Computed values

Within DFT-PBE, tetragonal LaBiAl2O6 (#121) ((001) biaxial strain, ε∥ = +1.5%, ε⊥ = 0) is found to have an average nearest-neighbor distance of 2.051 Å, a shortest center-to-vertex distance in the Bi coordination polyhedron of 2.484 Å and a maximum distance from Bi to its first-shell neighbors of 2.974 Å.
Within DFT-PBE, TaNbCo6 (P4/mmm) (+2.25% shear strain between [110] and [001]) is found to have an average nearest-neighbor distance of 2.546 Å, a shortest center-to-vertex distance in the Co coordination polyhedron of 2.545 Å and a maximum distance from Co to its first-shell neighbors of 2.590 Å.
rhombohedral GeSi4C5 (#160) ((0001) biaxial strain, ε∥ = +3%, ε⊥ = 0) was studied in DFT-PBE, where its average nearest-neighbor distance equals 1.923 Å, its shortest center-to-vertex distance in the Ge coordination polyhedron equals 1.983 Å and its maximum distance from Ge to its first-shell neighbors equals 2.017 Å.
Within DFT-PBEsol, orthorhombic Pb2AsVO6 (#25) (same cell size and shape as Pb2AsTaO6) is found to have an average nearest-neighbor distance of 1.943 Å and a mean V-site bond distance (CN = 5) of 1.893 Å.
Within DFT-PBEsol, Cu3Au-type PdCu3 (same cell size and shape as AuCu3) is found to have an average nearest-neighbor distance of 2.627 Å and a mean Pd-site bond distance (CN = 12) of 2.627 Å.
A nanosheet of germanium diselenide was studied in DFT-PBEsol, where its average nearest-neighbor distance equals 2.552 Å, its z_max − z_min of the atomic positions equals 3.022 Å, its unit-cell edge length a equals 3.562 Å and its mean Ge-site bond distance (CN = 6) equals 2.552 Å.
trigonal InGaN2 (#156) ((0001) biaxial strain, ε∥ = +4.5%, ε⊥ = 0) was studied in DFT-PBEsol, where its average nearest-neighbor distance equals 2.052 Å, its shortest center-to-vertex distance in the Ga coordination polyhedron equals 1.956 Å and its maximum distance from Ga to its first-shell neighbors equals 2.104 Å.
Within DFT-PBEsol, a sheet of CuBr is found to have an average nearest-neighbor distance of 2.442 Å, a z_max − z_min of the atomic positions of 3.567 Å, a unit-cell edge length a of 3.851 Å and a mean Br-site bond distance (CN = 4) of 2.480 Å.
Within DFT (r2SCAN), Cd4SeTe3 (I-42m) (on the lattice of Hg4SeTe3) is found to have an average nearest-neighbor distance of 2.751 Å and a mean Cd-site bond distance (CN = 4) of 2.808 Å.
Within rev-vdW-DF2, orthorhombic lead(II) selenide (#63) (+2.4% strain along [100], no Poisson relaxation) is found to have an average nearest-neighbor distance of 2.834 Å, a shortest center-to-vertex distance in the Pb coordination polyhedron of 2.834 Å and a maximum distance from Pb to its first-shell neighbors of 3.132 Å.
Within DFT-PBE, tetragonal Cr2HfCN2 (#139) (same cell size and shape as Ti2HfCN2) is found to have an average nearest-neighbor distance of 2.095 Å and a mean Cr-site bond distance (CN = 6) of 2.186 Å.
rhombohedral Hg2SSe (#160) (same cell size and shape as Cd2SSe) was studied in DFT-PBE, where its average nearest-neighbor distance equals 2.597 Å and its mean Hg-site bond distance (CN = 4) equals 2.628 Å.
orthorhombic CaSi6 (#63) (same cell size and shape as BaSi6) was studied in DFT (LDA), where its average nearest-neighbor distance equals 2.500 Å and its mean Ca-site bond distance (CN = 18) equals 3.399 Å.
SnV4Ge5 (Imm2) (on the lattice of SnSi4Ge5) was studied in DFT-PBEsol (remark: doubtful), where its average nearest-neighbor distance equals 2.556 Å and its mean V-site bond distance (CN = 4) equals 2.612 Å.
Within DFT-PBE, NaCu3F7 (C2/c) (-4.5% biaxial strain in the (010) plane, other dimensions held) (remark: doubtful) is found to have an average nearest-neighbor distance of 1.932 Å, a shortest center-to-vertex distance in the F coordination polyhedron of 1.886 Å and a maximum distance from F to its first-shell neighbors of 1.929 Å.
monoclinic VSnS4 (#10) (same cell size and shape as VSnSe4) was studied in PBE+D3(BJ), where its average nearest-neighbor distance equals 2.452 Å and its mean S-site bond distance (CN = 3) equals 2.528 Å.
monoclinic Sc3GaN4 (#12) (same cell size and shape as Sc3InN4) was studied in DFT-PBEsol, where its average nearest-neighbor distance equals 2.241 Å and its mean Ga-site bond distance (CN = 6) equals 2.245 Å.
tetragonal EuPd2Ge2 (#129) ((110) biaxial strain, ε∥ = +1.5%, ε⊥ = 0) was studied in DFT-PBE, where its average nearest-neighbor distance equals 2.710 Å, its shortest center-to-vertex distance in the Eu coordination polyhedron equals 3.318 Å and its maximum distance from Eu to its first-shell neighbors equals 3.438 Å.
Within DFT-PBEsol, CrMnO4 (Cmmm) (-2.25% uniaxial strain along [100], other dimensions held) is found to have an average nearest-neighbor distance of 1.856 Å, a shortest center-to-vertex distance in the O coordination polyhedron of 1.843 Å and a maximum distance from O to its first-shell neighbors of 1.890 Å.
cubic NaLi7O4 (#215) (strained +3% in shear between [110] and [001]) was studied in DFT-PBE, where its average nearest-neighbor distance equals 2.019 Å, its shortest center-to-vertex distance in the Na coordination polyhedron equals 2.162 Å and its maximum distance from Na to its first-shell neighbors equals 2.394 Å.
Within DFT-PBEsol, a nanosheet of PtZrSSe3 (in-plane strain: -0.75%, biaxial) is found to have an average nearest-neighbor distance of 2.501 Å, a z_max − z_min of the atomic positions of 3.339 Å, a shortest center-to-vertex distance in the Zr coordination polyhedron of 2.487 Å and a maximum distance from Zr to its first-shell neighbors of 2.767 Å.
rhombohedral SnSi4C5 (#160) (strained +6.75% in shear between [1-100] and [0001]) was studied in DFT-PBE, where its average nearest-neighbor distance equals 1.909 Å, its shortest center-to-vertex distance in the Sn coordination polyhedron equals 2.049 Å and its maximum distance from Sn to its first-shell neighbors equals 2.222 Å.
Within DFT (r2SCAN), BaSrHf2O6 (Imm2) (+1.12% shear strain between [100] and [010]) is found to have an average nearest-neighbor distance of 2.192 Å, a shortest center-to-vertex distance in the Sr coordination polyhedron of 2.625 Å and a maximum distance from Sr to its first-shell neighbors of 2.735 Å.
Within DFT-PBEsol, zinc-blende hafnium monocarbide (+2.4% strain along [111], no Poisson relaxation) is found to have an average nearest-neighbor distance of 2.177 Å, a shortest center-to-vertex distance in the Hf coordination polyhedron of 2.177 Å and a maximum distance from Hf to its first-shell neighbors of 2.192 Å.